First-principles data

formula	case	theory	remark	result
first transition state in the aqueous cleavage of the Si-Sb bond of SiH2(OH)-SbH2 (a cluster model of antimony-doped silicon) by HF2⁻	3 further explicit waters, etchant at 1 mol/L, associative path; at this point: Si-F forms	ωB97M-V/SMD//B3LYP-D4	the vibrations don't confirm a saddle	Si-Sb Wiberg bond order (bond to the leaving group) 0.96; intrinsic atomic orbital charge on the central Si 0.88 e; intrinsic atomic orbital charge on the leaving Sb 0.15 e; Si-F Wiberg bond order (forming bond) 0.14
gas-phase reaction SiMe(NMe2)3 + NH3 → Si(NH2)(NMe2)3 + CH4	-	CCSD(T)//PBE0-D3(BJ)	not checked against measurements; the barrier from the reactants' complex may be much higher	activation enthalpy at 298 K (one step, from separated reactants) 231.8 kJ/mol
a free-standing (110) film of 6 cation layers cut from tetragonal (P42/nmc) Hf0.5Zr0.5O2	indexed on a 3.6 × 3.6 × 5.2 Å cell, Hf and Zr in alternate planes, with 1 × (O replaced by 2 Cl) on each face per 26 Å² cell	r2SCAN+rVV10	not checked against measurements; the film left that phase as it relaxed, and what it became depends on the search	spacing between cation layers 1 and 2 (counted from the surface, mean of both faces) 2.344 Å; spacing between cation layers 2 and 3 (counted from the surface, mean of both faces) 2.712 Å; spacing between cation layers 3 and 4 (counted from the surface, mean of both faces) 2.354 Å
polar orthorhombic (Pca21) Hf$_{0.75}$Zr$_{0.25}$O$_{2}$ with La on 12.5% of the cation sites and compensating vacancies on 3.12% of the O sites	fully relaxed Hf$_{21}$Zr$_{7}$La$_{4}$O$_{62}$ supercell, one special quasi-random structure	r2SCAN+rVV10	-	effective coordination number of La 7.2; mean bond length of La 2.431 Å; effective coordination number of Hf 6.5; mean bond length of Hf 2.127 Å; effective coordination number of Zr 6.2; mean bond length of Zr 2.128 Å
aqueous [Co(C$_{3}$H$_{4}$N$_{2}$)(OH)(H$_{2}$O)$_{4}$]⁺ ion	octahedral, quartet, ligand bound by 1 ring N, protonated at ring N; ligand, in any protonation state: imidazole	ωB97M-V/SMD//B3LYP-D4 with 12 explicit outer waters	-	total intrinsic atomic orbital charge on the outer waters 0.21 e
Ti-doped tetragonal Hf$_{0.5}$Zr$_{0.5}$O$_{2}$ (P42/nmc) with 6.25% of the cation sites substituted	in-plane lattice fixed to the polar phase's (001) plane at -2% biaxial strain, most stable orientation of this phase, one Hf$_{15}$Zr$_{15}$Ti$_{2}$O$_{64}$ special quasirandom structure	GGA-PBEsol	the same calculation in r2SCAN+rVV10 missed its lab check; functionals disagree widely	mean static permittivity (at fixed strain) 47.6; static permittivity normal to the film (at fixed strain, with its fourfold axis in the film's plane) 66.4; lowest principal static permittivity (at fixed strain) 20.1; middle principal static permittivity (at fixed strain) 52.1; highest principal static permittivity (at fixed strain) 70.5
amorphous mixed oxide of indium, gallium and zinc in the atomic proportions 3:1:2	O atom (bonded to 2 In and 1 Ga; 3.99 Å from the defect) at an O vacancy (charge 0; the missing O was bonded to 3 In and 1 Zn; nearest metals Zn at 1.6 Å, In at 1.9 Å, In at 2.5 Å, In at 2.9 Å and In at 3.1 Å)	r²SCAN	not checked against measurements; a learned potential made the glass; it may ionize in a larger cell; with the core hole its sign may differ	initial-state O 1s binding-energy shift (relative to its element's mean in the defect-free film) 0.11 eV; initial-state O 1s binding-energy shift (relative to the same atom without the defect) 0.09 eV
LiNbO3-type LiO$_{3}$Ta	Zr incorporated on the Ta sublattice, using elemental reference phases for the atomic chemical potentials	r2SCAN with HSE06 band edges	not checked against measurements	formation energy with Fermi level in mid gap -0.10 eV; most stable charge with Fermi level in mid gap -1 e
IrH(CO)$_{4}$ + SiH$_{2}$ → Ir(SiH$_{3}$)(CO)$_{4}$ (insertion, gas phase)	-	CCSD(T)//ωB97X-D3(BJ)	the same calculation in ωB97M-V missed its lab check on transition metals' reaction enthalpies	reaction enthalpy at 298 K -263.0 kJ/mol
amorphous mixed oxide of indium, gallium and zinc in the atomic proportions 4:1:1	In atom (bonded to 5 O at 2.04 to 2.21 Å), pristine structure from quench run 4	LAK on r2SCAN geometries	such values missed their lab check, which had only other elements; a learned potential made the glass	quadrupole coupling C_Q of ¹¹⁵In -224 MHz
pristine Rh(111)	N atom (in C4H13NSi2; bonded to H and 2 Si, and to Rh of the surface) of reacted SiMe3(NHSiMe3) (split into C4H13NSi2 (on Rh) and 2 × CH3 (on Rh)), at a coverage of 1.01/nm²	r2SCAN ΔSCF on r2SCAN+rVV10 geometries	its lab check passed, but had no case like this; other products may be lower	core-level N 1s binding energy (from the Fermi level, calibrated to one measured line) 398.07 eV
Br-terminated Si(100)-(2×1) (one Br per dimer atom)	etch step (*Si)2(*SiBr)SiBr + HF(g) → (*Si)2(*SiBr)SiF + HBr(g) (HF replacing Br), simulation box with 1.18 nm² in-plane area	HSE06-D3(BJ)//r2SCAN+rVV10 with a CCSD(T) cluster correction	not checked against measurements	adsorption energy before reaction (negative if bound) -0.09 eV; reaction energy (from the separated reactants to the separated products) -0.05 eV; reaction energy (from the separated reactants to the adsorbed products, before desorption) -0.27 eV; desorption energy of the gaseous product 0.23 eV
free-standing (101) slab of polar orthorhombic (Pca21) HfO$_{2}$ with 8 cation layers	polar along c, each face carrying 3 NH in place of 3 O per 36 Å²	r2SCAN+rVV10	not checked against measurements; includes the effect of the field from its faces' net charge; it may have no barrier to the lower form; only metastable	excess energy per surface area (mean of both faces, relative to the crystal and free NH3 and H2O at 0 K) 3.592 J/m²; energy relative to the bulk monoclinic (P21/c) phase and free NH3 and H2O at 0 K 1064.8 meV per cation; energy change from the bare film (per O replaced by NH, taking up NH3 and giving off H2O, negative if favorable) 0.926 eV; energy above the lowest structure found for this film 18 meV per cation
ligand exchange reaction [Mo(H$_{2}$O)$_{6}$]³⁺ + NO$_{3}$⁻ → [Mo(NO$_{3}$)(H$_{2}$O)$_{5}$]²⁺ + H$_{2}$O in water	ligand, in any protonation state: nitrate	PBE0-D3(BJ)/SMD//B3LYP-D4 with no outer waters	the same calculation in ωB97M-V/SMD missed its lab check; the method's mean absolute error on like measurements is 8.8 log units	log10 of the binding constant at 25 °C 4.3
Se solute at the Σ5(310)[001] STGB in fcc Cu	areal solute density 1/0.81 nm⁻²	r²SCAN	only its sign was checked against measurements	Rice-Wang change in the work of separation per solute atom (negative if embrittling) (solute left where the cleavage finds it) -1.90 eV; change in the work of separation per area (solute left where the cleavage finds it) -0.38 J/m²
gaseous ReH4	name: rhenium tetrahydride	ωB97M-V//ωB97X-D3(BJ)	-	electronic energy of the quartet relative to the doublet 0.21 eV